α-phase PdCl2(110), top Pd atom (originally bonded to 4 Cl) carrying 1 acac (the surface has 1 Cl fewer), 1.55 nm² supercell by r2SCAN+rVV10 (remark: a state may be metastable) -> Bader charge of the Pd atom 0.85 e, total Bader charge of the ligands -0.37 e, outward displacement of the Pd atom 1.16 Å, length of the Pd atom's shortest bond to the surface 2.31 Å, number of the Pd atom's remaining bonds to the surface 2